Simulation summary

| compound | symmetry | system | functional | result |
|---|---|---|---|---|
| monoclinic Cr1 Cs4 S1 Se3 | Cm, No. 8 | - | hybrid DFT (HSE06) | mean distance from Se to its nearest neighbour 2.348 Å; mean distance from S to its nearest neighbour 2.177 Å |
| tetragonal Ag1 Cu1 In2 Se4 | I4̄2m, No. 121 | S substitutional on Se (S_Se), 1 of 16 replaced | DFT (r2SCAN) | calculated gap between filled and empty levels 0.000 eV |
| (010) orthorhombic Pd5 Rh1 surface | Cmmm, No. 65 | film thickness 17.4 Å | hybrid DFT (HSE06) | density of states within about 0.2 eV of the Fermi level 1.034 states/eV per atom |
| monoclinic Hf3 S7 Se1 Ti1 | Cm, No. 8 | neutral S vacancy (V_S) (site 6 of 7), 36-atom cell, chemical potentials of the pure elements | r2SCAN+D3(BJ) | defect formation energy 3.4 eV |